First-principles data

MACE-MPA-0 (machine-learned potential) run on Sn2GeBi3Sb3Se12, nanosheet (remark: doubtful: the cell and its end members may not have kept one structure) finished: mixing energy relative to isostructural GeBiSbSe4 and SnBiSbSe4 sheets = 0.545 meV per atom